Computed values

| compound | symmetry | case | theory | remark | result |
|---|---|---|---|---|---|
| gaseous Rh(CH3)2Cl | - | - | ωB97X-D3(BJ) | - | dipole moment 3.71 D |
| dissociation of adsorbed SiH₃CH₃ into adsorbed CH₃ and SiH₃ on Si-terminated NbSi₂(101̄2) with 16.3 preadsorbed F atoms per nm² | - | surface cell area 1.53 nm² | RPBE//rev-vdW-DF2 | the layer has a lower arrangement that the search missed; the surface itself rearranges; the layer rearranges into a higher form than its reference, and a lower one may exist; may include a further rebuilding of the surface; a lower path, on which other bonds change too, may exist | energy of the transition state relative to the gas-phase reactant 5.23 eV |
| Na_Ni in a-Ni₅₅W₄₅ | - | site-averaged | RPBE on r²SCAN geometries | not checked against measurements; a learned potential made the glass | substitution energy (against bulk Na and bulk Ni) 3.32 eV |
| tetragonal Al₂Cu | I4/mcm | molybdenum atoms randomly occupying aluminum lattice sites, defect-to-lattice-site ratio 6.2:100, corresponding to 9% of the aluminum positions | PBEsol | - | root-mean-square displacement of the atoms from their lattice sites 0.16 Å; largest principal strain against the perfect crystal at equal volume (in any cell, uncertain by up to 2 points) 1.7 % |
| SiH₃N(CH₃)₂_ad on the Si termination of tetragonal MoSi₂(112) already bearing Mo adatoms at an areal density of 19.4 nm⁻² | - | surface cell area 1.24 nm² | optB88-vdW//rev-vdW-DF2 | the same calculation in rev-vdW-DF2 missed its lab check on clean surfaces; the surface itself rearranges; the layer rearranges into a lower form than its reference; an adsorbed state may be short-lived; it may split as it lands; it binds differently on the clean surface | change in adsorption energy from the clean surface (positive if weaker) -2.34 eV |
| Si0.5Ge0.5(100)-(2×1), with one Cl on each dimer atom | - | surface Cl atom (bonded to Ga of the adsorbate; 0.7 Å below the adsorbate-free surface's top heavy atom) beside reacted GaMe3 (split into C2H6ClGa (with Cl from the slab, on Cl) and CH3 (on Ge)), coverage 0.82 per nm² | PBEsol ΔSCF on r²SCAN+rVV10 geometries | its lab check passed, but had no case like this; one random arrangement of the alloy; other products may be lower | core-level Cl 2p3/2 binding energy (from the vacuum level of the adsorbate-free surface, calibrated to one measured line) 203.79 eV |
| (N₂)_i in amorphous In–Ga–Zn–O (In:Ga:Zn = 2:1:3) | - | sites beside voids, averaged | HSE06 + transition-state theory with r²SCAN prefactors | a learned potential made the glass; not checked against measurements; a lower hop is often missed; one hop doesn't show how mobile it is | log10 of the lowest-barrier hop's rate per second (charge 0, N2 moves to another place, at 100 °C) -11.0; log10 of the lowest-barrier hop's rate per second (charge 0, N2 moves to another place, at 250 °C) -4.2; log10 of the lowest-barrier hop's rate per second (charge 0, N2 moves to another place, at 400 °C) -0.4 |
| sapphire (Al₂O₃) | - | pair made of zinc incorporated on the aluminum sublattice and carbon incorporated on the aluminum sublattice, charge +3, spin 3/2, about C3 symmetry, nucleus: Al with 6 O at 1.84 to 2.00 Å, 1.86 Å from the atom with the most spin, mean of 3 alike | r²SCAN on HSE06 geometries | a state with opposed spins is lower; the ground state is unsure; the isotropic part lacks core polarization | isotropic ²⁷Al hyperfine coupling a -6.63 MHz; axial ²⁷Al hyperfine coupling b (A∥ = a + 2b) 0.35 MHz |
| Be_Ti in a-Ti₄₂C₁₇N₄₁ | - | site-averaged | r²SCAN | not checked against measurements; a learned potential made the glass; some hops differ from the host atom's; sites were chosen for an easy hop of the host's atom | binding energy to a neighbouring Ti vacancy (positive if they attract) 0.06 eV |
| α-cristobalite SiO₂(101) surface with 4.9 single silanol groups per nm² | - | band of the O-H stretch of weakly hydrogen-bonded OH bonded to Si (the higher in wavenumber of 2 such; 2 modes per cell) at the reacting site before the step O-H* + Mo(NtBu)2(NMe2)2 → O-Mo(NtBu)2(NMe2)* + HNMe2, cell area 1.6 nm² | PBEsol | not checked against measurements | infrared intensity (per cell, field normal to the surface) 2.6 km/mol |
| O-vacancy defect near the Hf₀.₅Zr₀.₅O₂(100) (orthorhombic)/Al₂O₃ (amorphous) interface | - | 5.1 Å from interface 1 in a-Al₂O₃, coordinated by 3 Al | HISS | one site in one model; a metastable level in HSE06; a nearby site is lower; a lower state of another sort isn't counted; a lower structure may be missing; the same calculation in HSE06 missed its lab check | transition level above valence band of orthorhombic Hf0.5Zr0.5O2 (+2/+1) 5.23 eV |
| Mn solute at the Rh(111)∥BLG coincidence-lattice interface | - | one solute in every 0.81 nm², 13:16 surface cells coincident, 13.9° twist, graphene lattice strained by -1.6% and -1.6% | rev-vdW-DF2 | the same calculation in r2SCAN missed its lab check; an idealized interface, with no sites tried inside the graphene | Rice-Wang change in the work of separation per solute atom (negative if embrittling) (solute on the graphene fracture surface) 4.42 eV |
| [Ag(C₂H₄NO₂)₂]⁻ in aqueous solution | - | distorted T-shaped, singlet, ligand bound by 2 amine N and 1 carboxyl O; ligand, in any protonation state: glycinate | B3LYP-D4/C-PCM with no outer waters | - | N-H bond length of the most positive H 1.023 Å; zero-point energy 363.8 kJ/mol; coordination number of Ag 3 |
| amorphous In-Ga-Zn oxide (In:Ga:Zn = 3:2:1) | - | O atom (bonded to 1 In and 2 Ga at 1.83 to 2.24 Å), defect-free, quenched sample 8 | r²SCAN | such values missed their lab check; a learned potential made the glass | quadrupole coupling C_Q of ¹⁷O 4.76 MHz; field-gradient asymmetry η 0.53 |
| amorphous gallium zinc oxide with an atomic Ga:Zn ratio of 1:2 | - | O atom (neighbours Ga at 1.85 Å (which has 4 O), Zn at 2.07 Å (5 O), Zn at 2.09 Å (4 O), Zn at 2.31 Å (5 O)), quenched structure 3, no defects, broadening of 1 eV, energy axis shifted so the ZnO peak matches experiment | LAK with a full core hole on r²SCAN geometries | not checked against measurements; a learned potential made the glass | peak cross-section of the O K-edge absorption (1st of 3 peaks) 1.01 Mb; peak cross-section of the O K-edge absorption (2nd of 3 peaks) 0.89 Mb; peak cross-section of the O K-edge absorption (3rd of 3 peaks) 0.57 Mb |
| the reaction (CH3)3CNH2* → CH3C(CH2)(CH3)NH2* + H* on Ru(0001) precovered with 4.9 C2H5 per nm² | - | 1.02 nm² cell | RPBE//rev-vdW-DF2 | the layer has a lower arrangement that the search missed; the layer rearranges into a higher form than its reference, and a lower one may exist; the search may have missed a lower arrangement of the layer | energy of the transition state less that on the clean surface, both relative to the gas 1.72 eV |
| Mo3Al | Pm-3n | Sn on Mo's site | optB86b-vdW on r²SCAN geometries | not checked against measurements | solution energy (against bulk Sn and bulk Mo) 2.25 eV |
| La/K co-doped perovskite CaTiO₃ (1 La_Ca + 1 K_Ca per 8 f.u.) | - | lowest arrangement found, stress-free, space group R3, pseudocubic axes a ≤ b ≤ c | PBEsol | not checked against measurements; the perovskite cell's tilts and polarity may come from its cation order; includes local shifts around the defects | mean polar displacement of Ti along a 0.084 Å; mean polar displacement of Ti along b 0.084 Å; mean polar displacement of Ti along c 0.084 Å |
| diamond cubic Si | Fd-3m | Zn on Si's site next to interstitial Na, charge 0, spin 1/2, about Cs symmetry, nucleus: Si with 4 Si at 2.35 to 2.36 Å, 3.75 Å from the atom with the most spin, mean of 2 alike | r²SCAN on HSE06 geometries | probably depends on the cell's size | net spin on the atom (in its Voronoi cell) 0.033 electrons |
| Ta(HI)NI₃ adsorbed on the N-terminated (101̄1) surface of ε-TaN | - | - | rev-vdW-DF2 | some starts fell apart, so it may be short-lived | work function change on adsorption (one adsorbate per 1.12 nm²) -0.49 eV |
| 4H-SiC(0001):H (1 H per top Si) | - | band of the skeletal bend at N bonded to two C and Hf (mixed with the skeletal bend at Hf bonded to three N and Si; torsion of CH3 bonded to N; 2 modes per cell) at the reacting site after the step Si-H* + Hf(NMe2)4 → Si-Hf(NMe2)3* + HNMe2, cell area 1.0 nm² | PBEsol | the product may have lower forms; less sure, as it couples to atoms that were held | harmonic wavenumber (intensity-weighted mean) 285 cm-1 |
| cubic Ta | Im3̄m | phosphorus interstitial, lowest-energy site, P coordinated by 6 Ta, relative to gas-phase P2 | PBEsol on rescaled r²SCAN geometries | not checked against measurements | solution energy (without zero-point energy) -0.63 eV; solution energy (with zero-point energy from r2SCAN) -0.57 eV |
| bare Cu(100) | - | surface Cu atom (bonded to H and 8 Cu; level with the adsorbate-free surface's top heavy atom; one of 4 alike) beside adsorbed atomic H, coverage 0.99 per nm² | r²SCAN ΔSCF on r²SCAN+rVV10 geometries | - | core-level Cu 2p3/2 binding energy (from the Fermi level, calibrated to one measured line) 932.60 eV; core-level Cu 2p3/2 binding-energy shift (relative to the substrate's own line) -0.20 eV; initial-state part of the Cu 2p3/2 shift (relative to the substrate's own line) -0.43 eV; final-state (screening) part of the Cu 2p3/2 shift (relative to the substrate's own line) 0.23 eV |
| gas-phase protonolysis Ir(Me-amd)(CO)₂ + HI → IrI(CO)₂ + HMe-amd | - | HMe-amd: N,N'-dimethylacetamidine, Me-amd: N,N'-dimethylacetamidinate | ωB97X-D3(BJ) | - | Ir-N distance (reacting bond in the first reactant) 2.08 Å; Ir-N Mayer bond order (reacting bond in the first reactant) 1.02; Hirshfeld charge on the Ir in the first reactant 0.06 e; H-I distance (reacting bond in the second reactant) 1.61 Å; H-I Mayer bond order (reacting bond in the second reactant) 0.99 |
| cubic ordered Ga₀.₇₅Al₀.₂₅P | P4̄3m | sulfur incorporated on the phosphorus sublattice, ordered alloy, at the chemical-potential limit that minimizes the defect formation energy, μ_S = -1.78 eV and μ_P = -1.05 eV referenced to the elements | r²SCAN with HSE06 band edges + a hydrogenic model with r²SCAN's band mass | not checked against measurements | formation energy with Fermi level at valence band top (charge 0) 1.62 eV |
| β-Si₃N₄ | - | pair made of titanium incorporated on the silicon sublattice and phosphorus incorporated on the silicon sublattice, charge -2, spin 1/2, about C1 symmetry, nucleus: Si with 4 N at 1.68 to 1.75 Å, 3.1 Å from the atom with the most spin, the higher in isotropic coupling's size of 2 such | HSE06 | the isotropic part lacks core polarization | isotropic ²⁹Si hyperfine coupling a -26.8 MHz; axial ²⁹Si hyperfine coupling b (A∥ = a + 2b) -1.46 MHz |
| reaction Al(CH3CH(CH2)CH3)3* → Al(CH3CH(CH2)CH3)2* + CH3CH(CH2)CH3* on Al-terminated RuAl(100) precovered with 1.2 chd per nm² | - | 1.61 nm² cell, chd: 1,3-cyclohexadiene | harmonic transition-state theory on optB88-vdW//rev-vdW-DF2 | the same calculation in rev-vdW-DF2 missed its lab check on clean surfaces' barriers; the path may rise further; any barrier to entering the layer is left out; only an estimate, as no saddle converged; may be too fast, as any rise to the separated fragments isn't counted | log10 of the reaction probability per collision from the gas (300 °C, if the layer doesn't block it) 0.0 |
| hydroxylated bixbyite Y2O3(111), with 3.1 bridging OH per nm² | - | C atom (in C2H6In; bonded to 3 H and In; C-In 2.18 Å) of the adsorbed product of the step O-H* + InMe3 → O-InMe2* + CH4, coverage 0.52 per nm² | r²SCAN+rVV10 | the product may have lower forms | bond length C-H 1.09 Å; height above the adsorbate-free surface's top heavy atom 2.5 Å |
| Si vacancy with added H near the interface of nitrided SiO2 on 4H-SiC(11-20) | - | distance 2.2 Å from interface 1 into 4H-SiC | r²SCAN | one site in one model; a nearby site is lower; a lower state of another sort isn't counted; not checked against measurements | binding energy (positive if bound) relative to interstitial H 6.8 Å into the 4H-SiC (Fermi level at the CBM of 4H-SiC) 3.29 eV |
| a single Ti adatom on Zr(0001) | - | - | PBEsol | the same calculation in r2SCAN+rVV10 missed its lab check on metal adatoms | adsorption energy from the free atom (negative if bound) -4.588 eV |
| gaseous RuO2F2 | - | name: difluorodioxoruthenium | binary-encounter-Bethe (BEB) theory on G0W0 levels//ωB97X-D3(BJ) | not checked against measurements | total electron-impact ionization cross section at 12 eV 0.0361 Å²; total electron-impact ionization cross section at 15 eV 0.303 Å²; total electron-impact ionization cross section at 20 eV 1.88 Å²; total electron-impact ionization cross section at 30 eV 4.81 Å²; total electron-impact ionization cross section at 50 eV 7.86 Å²; total electron-impact ionization cross section at 70 eV 9.08 Å² |
| interstitial In near the interface of amorphous Al2O3 on amorphous InGaZn4O7 | - | 1.6 Å into the amorphous InGaZn4O7 from interface 2, bonded to 5 O at charge +3, bonded to 4 O + 1 Zn at charge +1, Fermi level at the VBM of amorphous InGaZn4O7, against tetragonal In | HISS | one site in one model; includes a wider rearrangement of the stack; the defect moves or rebonds away from this site; not converged with the cell's size; a hybrid's energy for a metal is a doubtful reference; not checked against measurements | formation energy (charge +2) -4.73 eV; formation energy (charge +1) -1.93 eV |